- HfSiO4 (I41/amd), Sc on Hf's site, charge 0, spin 1/2, about C1 symmetry, nucleus: Si with 4 O at 1.59 to 1.67 Å, 1.67 Å from the atom with the most spin: r2SCAN on HSE06 geometries (remark: a lower, rearranged state exists; the isotropic part lacks core polarization) isotropic ²⁹Si hyperfine coupling a 23.3 MHz, axial ²⁹Si hyperfine coupling b (A∥ = a + 2b) -0.46 MHz
- zinc-blende Si₀.₅Ge₀.₅, Ni_Si, an ordered alloy, charge +1, spin 1/2, about C3v symmetry, nucleus: Si with 4 Ge at 2.40 to 2.41 Å, 3.91 Å from the atom with the most spin, mean of 3 alike: hybrid DFT (HSE06) (remark: sensitive to the k-mesh; rough, as it's sensitive to the k-mesh; the isotropic part lacks core polarization) isotropic ²⁹Si hyperfine coupling a -7.96 MHz, axial ²⁹Si hyperfine coupling b (A∥ = a + 2b) -2.17 MHz
- 4H-SiC, Ir_Si, 4H polytype, charge 0, spin 1/2, on the hexagonal site of Si, about Cs symmetry, nucleus: Si with 4 C at 1.88 to 1.89 Å, 3.11 Å from the atom with the most spin: hybrid DFT (HSE06) (remark: the isotropic part lacks core polarization) isotropic ²⁹Si hyperfine coupling a -28.5 MHz, axial ²⁹Si hyperfine coupling b (A∥ = a + 2b) -1.50 MHz
- Si, V_Si–Liᵢ complex, charge +1, spin 1, about C3v symmetry, nucleus: Si with 4 Si at 2.35 to 2.36 Å, 3.69 Å from the atom with the most spin, mean of 6 alike: PBEsol on HSE06 geometries (remark: the isotropic part lacks core polarization) isotropic ²⁹Si hyperfine coupling a -6.15 MHz, axial ²⁹Si hyperfine coupling b (A∥ = a + 2b) -1.96 MHz
- β-Si₃N₄, Al_Si–Si_N complex, charge +1, spin 1/2, on the N site with 3 Si at a mean 1.73 Å, about C1 symmetry, nucleus: Si with 3 N at 1.70 to 1.73 Å and 1 Si at 2.21 Å, 2.21 Å from the atom with the most spin: hybrid DFT (HSE06) (remark: this charge is never the stable one; the isotropic part lacks core polarization) isotropic ²⁹Si hyperfine coupling a -33.0 MHz, axial ²⁹Si hyperfine coupling b (A∥ = a + 2b) -4.50 MHz
- Si2N2O (Cmc21), Al on Si's site next to P on Si's site, charge +1, spin 1/2, about C1 symmetry, nucleus: Si with 1 O at 1.62 Å and 3 N at 1.70 to 1.76 Å, 1.76 Å from the atom with the most spin: DD-PBE0 on HSE06 geometries (remark: the isotropic part lacks core polarization) isotropic ²⁹Si hyperfine coupling a 26.8 MHz, axial ²⁹Si hyperfine coupling b (A∥ = a + 2b) 0.19 MHz
- α-quartz SiO2 (P3221), Bi on Si's site, charge 0, spin 1/2, about C1 symmetry, nucleus: Si with 4 O at 1.59 to 1.63 Å, 1.62 Å from the atom with the most spin: r2SCAN on HSE06 geometries (remark: the isotropic part lacks core polarization) isotropic ²⁹Si hyperfine coupling a 8.77 MHz, axial ²⁹Si hyperfine coupling b (A∥ = a + 2b) -1.16 MHz
- h-BN (P6₃/mmc, no. 194), Mg_B–Si_B complex, at the measured lattice, charge +1, spin 1/2, about C1 symmetry, nucleus: Si with 4 N at 1.63 to 1.99 Å, part of the defect, 4.05 Å from the atom with the most spin: hybrid DFT (HSE06) (remark: the isotropic part lacks core polarization) isotropic ²⁹Si hyperfine coupling a -9.47 MHz, axial ²⁹Si hyperfine coupling b (A∥ = a + 2b) -2.39 MHz